Calculations on NaLaZr2O6 [#121] (+1.5% biaxial strain in the (001) plane) with SevenNet-0 (machine-learned potential) yield a mean atomic volume of 14.3 Å³ per atom.